{"compound": "TiN(111) covered by 2/3 ML O + 1/3 ML OH, both on the N sites that continue the bulk lattice", "system": "surface Ti atom (bonded to 2 O and 3 N, and to O of the adsorbate; 1.1 Å below the adsorbate-free surface's top heavy atom; one of 3 alike) beside reacted OH (split into O (on Ti) and H2O (with OH from the slab, with no bond to the surface)), adsorbed at an areal density of 1.08/nm²", "method": "r2SCAN on r2SCAN+rVV10 geometries", "remark": "an idealized termination; other products may be lower", "initial-state Bader charge of Ti (no core hole) [e]": 2.04, "Ti Bader charge (core-hole state, incl. hole charge) [e]": 1.66}
{"compound": "anatase (TiO2)", "system": "H_i-N_O complex, charge 0, atom: Ti with 5 O at 1.89 to 2.01 Å, 1 N at 2.00 Å and 1 H at 2.38 Å, 2.0 Å from the defect", "method": "DFT (r2SCAN)", "ground-state partial charge on titanium from Bader analysis [e]": 2.29, "Δq_Bader(Ti) relative to the pristine bulk [e]": -0.04}